Computed values

HSE06 predicts that AlAs3Cd3Ga2Se3 (Cm) has a volume of 25.6 Å^3/atom.

MVS predicts that a CGeSi2(010) slab (C2/m) (8.8 Å thick film) has a theoretical bandgap energy of 0.00 eV.

r2SCAN+rVV10 gives the (010) surface of LiFeAl2O6 (C2/m) (16.8 Å film) (remark: not the ground state) a magnetic moment of 0.30 μ_B/atom.

HSE06 gives a Cs2F6KNi(110) slab (Fm-3m) (9.4 Å thick film) (remark: doubtful) a conduction band minimum below the vacuum level of 5.88 eV.

HSE06 gives CeMg (Pm-3m) a theoretical bandgap energy of 0.00 eV. When it is measured, the band gap is 0 eV (CsCl type, a metal, no gap).

r²SCAN predicts that a ScTe(11-20) slab (P63/mmc) (8.1 Å thick film) has a work function Φ of 3.53 eV.

WC predicts that the (11-20) surface of LiBa2AgP2 (P-6m2) (4.4 Å film) (remark: doubtful: it includes the strain energy of another functional's geometry) has a surface energy γ of 0.63 J/m².

PBEsol gives substitutional Sn on the Al site (Sn_Al) in AlSr6Zn5 (P2/m) (1-in-4 replacement) a density of electronic states g(E) within roughly 0.4 eV on either side of the Fermi level of 0.663 states/eV per atom.

PBEsol+DMFT predicts that an ErGeTi(100) slab (P4/nmm) (4.0 Å thick film) has a highest long-lived on-site d-electron moment in the paramagnetic (PM) phase of 0.653 Bohr magnetons, a largest instantaneous d-electron local moment of 1.741 Bohr magnetons and a m*/m_band of 1.455.

HISS gives a 2D slab of Cl6HfLi2 (R-3) (3-layer) an ionization energy of 9.64 eV.

r²SCAN predicts that a 2D slab of Hf2S4Te2V has a work function Φ of 5.74 eV.

HISS gives Cd4Se3Te (R3m) a theoretical bandgap energy of 1.21 eV.